compound  space group  system  method  remark  result
monoclinic HfO2  P21/c  Cr on Hf's site, charge -1, spin 3/2, about C1 symmetry, nucleus: Hf with 7 O at 2.04 to 2.27 Å, 3.29 Å from the atom with the most spin  HSE06  -  ∫(ρ↑ − ρ↓) dV over the atom's Voronoi cell 0.004 electrons; N$_d$↑ − N$_d$↓ in the atom's PAW sphere 0.003 electrons
Si(110) with a full top-site H termination (one H per top Si atom) after adsorbing 6.4 H per nm²  -  removal of one surface atom as SiH4(g), 1.25 nm² cell  HSE06//r²SCAN+rVV10  not checked against measurements; a rebuilt layer, which a real surface needn't reach; an upper bound  lowest-energy removal cost among the sites examined, any ligands taken off the surface 1.98 eV
Ru(0001) slab with H adatoms in threefold fcc sites at full monolayer coverage  -  C atom (in C5H9N2, which has no bond to the surface; bonded to 3 H and N; one of 2 alike) of reacted 1,3-dimethylimidazol-2-ylidene (turned into C5H9N2 (with H from the slab, with no bond to the surface)), coverage 0.99 per nm²  r²SCAN on r²SCAN+rVV10 geometries  other products may be lower; the hole is probably overscreened in this small cell; a charge-transfer final state, so the main line may lie higher  Bader charge on core-ionised C, counting the hole's positive charge -0.77 e; screening electrons gained by the adsorbate with the core hole (Bader count, which overstates charge transfer) 0.60
gas-phase dissociation Rh(MeCp)(CO)2⁺ → Rh(CO)2⁺ + MeCp  -  -  ωB97M-V//ωB97X-D3(BJ)  not checked against measurements; a ground state's spin is unsure  energy of dissociation at 0 K 4.25 eV
A-lanthanum oxide  -  oxygen vacancy, on the O site with 6 La neighbours at a mean 2.73 Å, net spin 0 μB at charge +2 and 1 μB at charge +1, in a metastable form at charge +2  HISS  from an extrapolated curve; such barriers missed their lab check, and real ones can be far lower  classical electron capture barrier at charge +2 from the configuration coordinate diagram 0.29 eV
SnO2 (P42/mnm) with Nb on 6.25% of the Sn sites (1.7×10²¹ cm⁻³)  -  periodic array of neutral dopants, at the undoped r2SCAN lattice, no spin-orbit coupling  LAK on r²SCAN geometries  not checked against measurements; dopant states pin the Fermi level, so the carrier count is an estimate  mean energy of the minority-spin Nb d level in the conduction band (above the valence band edge) 4.79 eV; bottom of the minority-spin Nb d level in the conduction band (above the valence band edge) 4.45 eV; top of the minority-spin Nb d level in the conduction band (above the valence band edge) 5.24 eV; fractional occupation of the conduction-band Nb d level in the minority spin channel 0.0 %; share on Nb of the minority-spin Nb d level in the conduction band 65 %
hybrid organosilica glass (SiCOH) with CH$_2$ substituted for one in four bridging oxygens (simulation cell Si$_{32}$C$_{16}$O$_{48}$H$_{32}$)  -  reaction Si-O + HF → Si-F + H-O of one molecule with one Si-O bond, at one 1.62 Å bond picked for a low transition state, with the attacked Si bonded to 3 O and 1 C, and the leaving O to 2 Si at an angle of 127° to the bond  r²SCAN+rVV10  the glass is a bond-switching model  calculated HOMO–LUMO gap at Γ of the initial molecule-free cell 5.43 eV; calculated Γ-point band gap of the supercell in the pre-reaction complex 5.49 eV
Si$_{0.5}$Ge$_{0.5}$(100)(2×1) with one F per dimer atom  -  etch step (*Si)2(*SiF)GeF + F(g) → (*Si)2GeF2 + *SiF• (F• breaking the Ge-Si dimer bond, from the Ge side), at a site where one Ge atom starts bonded to F at 1.74, Si at 2.40, Si at 2.41, Si at 2.46 Å, 1.22 nm² cell  r²SCAN+rVV10  its electronic state is in doubt; one random arrangement of the alloy  Ge-F separation at the saddle point (bond formed in the reaction) 1.76 Å; germanium-silicon distance in the transition-state geometry, for the bond that breaks 2.65 Å; ν$_{imag}$ of the transition state (lower bound) 70 cm⁻¹
single Mo adatom on the Ta(110) surface whose outermost layer is one-quarter Ag  -  -  RPBE  not checked against measurements; the added element's arrangement is assumed  surface migration energy by the hopping mechanism, easiest direction 1.140 eV; barrier for replacement of a surface-layer atom by the adatom (exchange process) 0.446 eV
the reaction CH3CH2CHC* → CH3CHCHC* + H* on Rh(211)  -  -  optB88-vdW//rev-vdW-DF2  not checked against measurements  surface reaction energy ΔE, each adsorbate in its own cell -0.38 eV
zinc-blende GaAs  F-43m  Cu on Ga's site, in its lowest form at each charge  r²SCAN  -  relaxation volume in charge state -1 with the Fermi level at the valence band maximum -5.4 Å3; Ω$_{rel}$ for q = -1 with E$_F$ at the conduction-band minimum -23.2 Å3; minimum dE_f/dε over defect orientations for biaxial tensile strain in the (001) plane, q = -1, E$_F$ at the VBM -27 meV/%; (dE_f/dε_∥)_max over orientations, (001) biaxial strain, tension positive, q = -1, E$_F$ = E$_{VBM}$ 56 meV/%; strain derivative of the defect formation energy for uniaxial stress along [110] (tensile strain positive), charge state -1, E$_F$ at the VBM, minimum over defect orientations -13 meV/%; max ∂E$_{form}$/∂ε for [110] uniaxial stress, tension positive, maximum taken over orientations, charge state q = -1, ε$_F$ = VBM 27 meV/%
titanium monosilicide  Pnma  randomly distributed Si vacancies, 6.2 per 100 lattice sites, or 12% of the Si sites  PBEsol  -  closest Si···Si contact 2.34 Å; shortest Si–Ti distance 2.48 Å; closest Ti···Ti contact 2.96 Å